Simulation summary

ordered ZnS0.5Te0.5 in R3m
functional: PBE
remark: doubtful: the gap is so narrow that the bands may be inverted
harmonic average of the effective mass of holes over crystal directions: 0.187 mₑ

Cd6S3Se2Te in Cm, +1% uniaxial strain along [100]
functional: LDA
remark: doubtful: the gap is so narrow that the bands may be inverted
harmonic average of the effective mass of holes over crystal directions: 0.139 mₑ

CuPb2TeO6 in I4/m, (001) biaxial strain, ε = +1%
functional: PBEsol
remark: doubtful: the gap is so narrow that the bands may be inverted
harmonic average of the effective mass of holes over crystal directions: 1.051 mₑ

Ti2Si3C5 in P3m1
functional: PBE
remark: doubtful
harmonic average of the effective mass of holes over crystal directions: 0.724 mₑ

Cd4SeTe3 in Pmm2, -4.5% biaxial strain in the (100) plane, other dimensions held
functional: r2SCAN+rVV10
harmonic average of the effective mass of holes over crystal directions: 0.227 mₑ

CdCO3 in R-3c, in the MgCO3 lattice
functional: PBE
harmonic average of the effective mass of holes over crystal directions: 1.445 mₑ

SnTiPb2O6 in P4/mmm
functional: PBEsol+U
harmonic average of the effective mass of holes over crystal directions: 0.476 mₑ

SnAl2Ga2O8 in C2/m, +2% [001] uniaxial strain
functional: PBE
harmonic average of the effective mass of holes over crystal directions: 2.753 mₑ
E_strain: 3.028 meV/atom
longitudinal stress in uniaxial tension (+) or compression (−): 4.440 GPa

ordered AlSe0.75S0.25 in P3m1, +3% biaxial (0001) strain at constant perpendicular cell length
functional: revPBE+D3(BJ)
harmonic average of the effective mass of holes over crystal directions: 0.432 mₑ
E_strain: 14.77 meV/atom
average in-plane stress (tensile positive): 3.435 GPa

ordered GaSe0.25S0.75 in P3m1
functional: PBE+D3
harmonic average of the effective mass of holes over crystal directions: 0.349 mₑ

Al3GaB2N6 in P3m1
functional: PBE
harmonic average of the effective mass of holes over crystal directions: 0.785 mₑ

SiGe in C2/m, +0.75% biaxial strain in the (100) plane
functional: PBE
harmonic average of the effective mass of holes over crystal directions: 0.123 mₑ
E_strain: 1.312 meV/atom
average in-plane stress (tensile positive): 1.266 GPa

GaCuBr4 in P2/m
functional: PBE+D3(BJ)
remark: doubtful
harmonic average of the effective mass of holes over crystal directions: 1.448 mₑ

GeSi5 in Pmma, -2.4% [010] uniaxial strain
functional: PBEsol
remark: doubtful: the gap is so narrow that the bands may be inverted
harmonic average of the effective mass of holes over crystal directions: 0.198 mₑ

Mn2GeMoO7 in Cm
functional: PBEsol
harmonic average of the effective mass of holes over crystal directions: 1.623 mₑ
largest atomic spin magnetic moment: 4.310 μ_B

GaB2N2P in P3m1, in the AlB2N2P lattice
functional: r²SCAN
harmonic average of the effective mass of holes over crystal directions: 0.368 mₑ
polycrystalline shear modulus in the Voigt-Reuss-Hill approximation: 136.3 GPa
Young's modulus (Voigt–Reuss–Hill average): 344.6 GPa
single-crystal elastic constant C11: 399.6 GPa
single-crystal elastic constant C12: 188.8 GPa

α-B in R-3m, +3.6% shear strain between [1-100] and [0001]
functional: r²SCAN
harmonic average of the effective mass of holes over crystal directions: 0.273 mₑ
E_strain: 6.531 meV/atom
τ: 8.059 GPa
observed: unstrained B (β-rhombohedral, R-3m): hole mass = 1.8 m_e

rutile SnO2 in P42/mnm, at 12 GPa
functional: PBEsol
harmonic average of the effective mass of holes over crystal directions: 1.317 mₑ

Pb2ScTaO6 in P4/mmm, at 4 GPa
functional: r²SCAN
remark: doubtful
harmonic average of the effective mass of holes over crystal directions: 0.504 mₑ

La2GeSiO7 in Cm, in the In2GeSiO7 lattice
functional: r2SCAN+D3(BJ)-ATM
remark: doubtful
harmonic average of the effective mass of holes over crystal directions: 2.450 mₑ

YLaSe3 in P3m1
functional: LDA
harmonic average of the effective mass of holes over crystal directions: 0.295 mₑ

GeZn5O6 in P3m1
functional: PBE
harmonic average of the effective mass of holes over crystal directions: 2.996 mₑ

Cs2HgS2 in Pbam, +2.4% biaxial strain in the (010) plane
functional: LDA
remark: doubtful
harmonic average of the effective mass of holes over crystal directions: 1.883 mₑ

GeSi2N4 in Pm, +1.6% axial strain along [001] at fixed cross-section
functional: PBEsol
harmonic average of the effective mass of holes over crystal directions: 1.206 mₑ
longitudinal stress in uniaxial tension (+) or compression (−): 5.758 GPa